Computed values

r2SCAN gives double perovskite Ca$_{3}$WO$_{6}$ ((100) in-plane biaxial strain of +1.5%) a m$_{e}$* of 1.18 m₀.
mTASK gives orthorhombic K$_{2}$SI$_{3}$Br$_{3}$ (Fmm2, orthorhombic) a m$_{e}$* of 0.37 m₀.
HSE06+D3(BJ) predicts that triclinic C$_{18}$H$_{10}$F$_{3}$NO$_{6}$S$_{4}$ (P$\bar{1}$, triclinic) has a m$_{e}$* of 7.51 m₀.
r2SCAN gives trigonal Sn$_{4}$Pb$_{2}$STe$_{5}$ (P3m1, trigonal) a m$_{e}$* of 0.14 m₀.
r2SCAN predicts that Al7N2P2As3 (Cm) (on the lattice of Ga7N2P2As3) (remark: doubtful) has a m$_{e}$* of 0.42 m₀.
PBEsol predicts that YAB (YAl$_{3}$B$_{4}$O$_{12}$) (R32, rhombohedral) (12 GPa) has a m$_{e}$* of 1.72 m₀.
PBEsol gives monoclinic cesium potassium thallium chloride (CsK$_{2}$TlCl$_{4}$) (P2/m, monoclinic) ((010) in-plane biaxial strain of +1.5%) a m$_{e}$* of 0.66 m₀.
r2SCAN gives tetragonal calcium lead molybdenum oxide (CaPbMo$_{2}$O$_{8}$) (I$\bar{4}$, tetragonal) a m$_{e}$* of 2.12 m₀.